Calculated properties

## cubic antiperovskite Ca<sub>3</sub>PN(110)/cubic strontium titanate (110), fit 3
r2SCAN+rVV10 results
work per unit area to separate the interface into two free surfaces: 0.956 J/m2
shortest interatomic distance across the interface: 2.18 Å
interface dipole: -1.96 eV

## I41/amd Sn(110) on Fm-3m VN(100)
r2SCAN+rVV10 results
work per unit area to separate the interface into two free surfaces: 0.952 J/m2
shortest interatomic distance across the interface: 2.62 Å
contact potential difference: 0.811 eV

## body-centered cubic lithium(110)/monoclinic Ta<sub>2</sub>Se<sub>3</sub>(10-1)
r2SCAN+rVV10 results
work per unit area to separate the interface into two free surfaces: 1.40 J/m2
shortest interatomic distance across the interface: 2.47 Å
contact potential difference: -1.29 eV

## α-Co<sub>2</sub>Si(001)/orthorhombic scandium monosilicide (010)
r2SCAN+rVV10 results
work per unit area to separate the interface into two free surfaces: 3.60 J/m2
shortest interatomic distance across the interface: 2.23 Å
contact potential difference: 2.10 eV